GeVB<sub>2</sub>O<sub>6</sub> (#148)
functional: r²SCAN+U
field gradient Vzz (O): -9.03 ×10²¹ V/m²
field gradient's asymmetry (O): 0.79
quadrupole coupling size (O): 5.59 MHz
highest NQR line (O): 1.53 MHz

Ca2AgGaN (P21/m)
functional: r²SCAN
field gradient Vzz (Ag): 2.40 ×10²¹ V/m²
field gradient's asymmetry (Ag): 0.37
field gradient Vzz (Ga): -13.4 ×10²¹ V/m²
field gradient's asymmetry (Ga): 0.11
quadrupole coupling size (Ga): 55.5 MHz
highest NQR line (Ga): 27.8 MHz

Rb<sub>6</sub>O<sub>2</sub>BrCl (#65)
functional: r²SCAN+rVV10
field gradient Vzz (O): -0.58 ×10²¹ V/m²
field gradient's asymmetry (O): 0.69
quadrupole coupling size (O): 0.360 MHz
highest NQR line (O): 0.100 MHz
field gradient Vzz (Br): 1.63 ×10²¹ V/m²
field gradient's asymmetry (Br): 0.57

AlAcH<sub>6</sub> (#166)
functional: r²SCAN
field gradient Vzz (H): 0.68 ×10²¹ V/m²
field gradient's asymmetry (H): 0.66
quadrupole coupling size (H): 0.047 MHz
highest NQR line (H): 0.043 MHz